DFT results

Au2SnSb [R3m, rhombohedral] | DFT-PBEsol | unit cell dimension a 4.138 Å | c-axis lattice parameter 18.68 Å | density 11.41 g/cm^3 | average nearest-neighbor distance 2.826 Å | shortest interatomic distance d_min 2.804 Å
Rh2Zn [I4/mmm] | DFT-r2SCAN | unit cell dimension a 2.732 Å | c-axis lattice parameter 10.98 Å | density 10.99 g/cm^3 | average nearest-neighbor distance 2.656 Å | shortest interatomic distance d_min 2.651 Å
Fe8Co5Ni3 [P4mm] | DFT-r2SCAN | unit cell dimension a 2.872 Å | c-axis lattice parameter 22.22 Å
Ag3CdBi8S15 [Cm, monoclinic], pair in the far arrangement | DFT-r2SCAN | unit cell dimension a 13.29 Å | b 12.05 Å | c-axis lattice parameter 16.49 Å | shortest Cd–Cd distance 5.725 Å